* beta-silicon nitride, Al_{Si}-Vac_{N} complex, charge -1, spin 1/2, on the N site with 3 Si at a mean 1.73 Å, about Cs symmetry, nucleus: N with 3 Si at 1.72 to 1.76 Å, 1.76 Å from the atom with the most spin, mean of 2 alike: r²SCAN on HSE06 geometries (remark: in a test radical the isotropic part was over 25% off the all-electron value) isotropic part of the nitrogen-14 hyperfine tensor 17.6 MHz, dipolar hyperfine coupling T of ¹⁴N (A∥ = A_iso + 2T) 2.16 MHz